First-principles data

[GGA-PBEsol] MgTaPdAu (P4mm): heat of formation = -0.38 eV atom⁻¹
[r²SCAN] Cd7S5Se2 (C2/m): heat of formation = -0.72 eV atom⁻¹
[HSE] MgLa2Cu3Al4 (P-4m2): heat of formation = -0.38 eV atom⁻¹
[r²SCAN] Mn2IrZn2PtAl2 (P-4m2): heat of formation = -0.52 eV atom⁻¹